Simulation summary

| Crystal | Case | Method | Remark | Result |
|---|---|---|---|---|
| free-standing (100) slab of nonpolar orthorhombic (Pbcn) HfO2 with 6 cation layers | reference cell for hkl: 4.9 × 5.7 × 5.2 Å, O → NH substitutions per face: 1 per 30 Å² | r2SCAN+rVV10 | not checked against measurements; sensitive to the arrangement of H; the k-mesh can miss a band edge | electron affinity E_vac − EC (bulk EC, avg. of both faces) 1.54 eV |
| freestanding (010)-oriented monoclinic ZrO2 (P21/c) thin film with a thickness of 3 cation layers | pristine surface | one-shot HSE06 on r2SCAN+rVV10 orbitals and geometries | not checked against measurements; it may have no barrier to the lower form; only metastable; the k-mesh can miss a band edge | electron affinity E_vac − EC (bulk EC, avg. of both faces) 3.58 eV |
| a free-standing (001) film of 6 cation layers cut from polar orthorhombic (Pca21) Hf0.5Zr0.5O2 | polar axis c, Hf and Zr in alternate planes, at -3% biaxial strain, with 1 × (OH⁻ added on the positive face and H⁺ added on the negative face) per 25 Å² cell | r2SCAN+rVV10 | not checked against measurements; sensitive to the arrangement of H; the k-mesh can miss a band edge | electron affinity from the bulk CBM at the positive polar surface 2.15 eV; electron affinity from the bulk CBM at the negative polar surface 2.78 eV |
| free-standing (112)-oriented anatase TiO2 film (I41/amd, 10 cation layers thick) | pristine surface | one-shot HSE06 on r2SCAN+rVV10 orbitals and geometries | not checked against measurements; one-shot gaps come out too wide in this compound; the k-mesh can miss a band edge | EA (average of both surfaces) 4.75 eV; computed bandgap (counting any surface states) 4.11 eV |